Simulation summary

monoclinic GeS3Sn [P2_1/m, No. 11] was studied in r2SCAN+rVV10, where its total magnetic moment per atom equals 0.00 μB/atom.
Within DFT (r2SCAN), TaGe9 [P-31m] is found to have an atomic volume of 19.8 Å³/atom.
triclinic AlHf2O3 [P-1, No. 2] was studied in DFT (r2SCAN), where its crystal density equals 9.05 g/cm^3, its signed distance to the hull of all other phases (positive above) equals 88 meV/atom, its energy of cohesion equals 7.03 eV/atom and its D(E_F) equals 0.12 per eV per atom.
Gd2Mg2O5 [P-3m1] was studied in DFT (r2SCAN), where its formation energy from the elements equals -3.30 eV/atom.
tetragonal Cl6Cs2Sb [I4_1/amd, No. 141] was studied in HSEsol, where its atomic volume equals 31.7 Å³/atom.
Within r2SCAN+rVV10, monoclinic As2Cu3 [C2/m, No. 12] is found to have a crystal density of 7.18 g/cm^3, a signed distance to the hull of all other phases (positive above) of 20 meV/atom, an energy of cohesion of 3.68 eV/atom and a D(E_F) of 0.23 per eV per atom.
orthorhombic Cu2GeMnO4 [Pmn2_1, No. 31] was studied in r2SCAN+U, where its atomic volume equals 12.2 Å³/atom.
orthorhombic BeCl4Li2 [Fddd, No. 70] was studied in DFT (r2SCAN), where its shear modulus of elasticity equals 4 GPa and its modulus of elasticity in tension equals 11 GPa.
Within DFT (r2SCAN), tetragonal Co4Fe3(112) surface [I4/mmm, No. 139] is found to have a work function Φ of 4.46 eV.
trigonal AgBi3 [P3m1, No. 156] was studied in PET-MAD, harmonic, on a structure that the potential relaxed and DFT didn't, where its wavenumber of the lowest-lying q = 0 optical phonon computed with an ML potential (negative for an unstable mode) equals -2 cm-1, its highest Γ-point phonon frequency without LO-TO splitting (machine-learning potential) equals 167 cm-1, its phonon ω_min over cell-doubling q (ML potential, < 0 if imaginary) equals -23 cm-1, its largest imaginary phonon frequency from a machine-learning potential (given as negative, 0 if none) equals -23 cm-1 and its MLIP maximum phonon frequency equals 179 cm-1.
Within r2SCAN+U, cubic BaFe6O10 [F23, No. 196] is found to have a magnetization allowing for noncollinear spins of 0.00 T and a net magnetization per magnetic atom after relaxation of the spin directions of 0.00 μB.
Within DFT (r2SCAN), rhombohedral MnO3Zr [R3c, No. 161] is found to have a crystal density of 5.32 g/cm^3, a signed distance to the hull of all other phases (positive above) of 45 meV/atom and an energy of cohesion of 6.45 eV/atom.